## copper diphosphide (CuP2) in P21/c, geometry optimized with r2SCAN
r²SCAN0 results
computed least direct gap: 2.32 eV